Simulation summary

At the HSE06 hybrid DFT level, Cu2InBS4 (No. 82) shows a calculated least direct gap of 2.45 eV. According to r2SCAN meta-GGA, the (110) surface of Sr2La2O5 (Cmce) (remark: may be polar) has a surface energy of 1.16 J/m2.